crystal & system & method & remark & stable charge state q for E$_F$ anywhere in the Si$_{0.25}$Ge$_{0.75}$ band gap [e] \\
\hline
interstitial H near the interface of SiO2 on relaxed Si0.25Ge0.75(001) & 1.2 Å into the amorphous SiO2 from interface 2, bonded to 1 Ge at charge +1, bonded to 1 Si at charge -1 & r2SCAN & one site in one model; shallow levels aren't counted; its rebonding leaves an atom further out short of a bond; its depth differs with its charge & -1 \\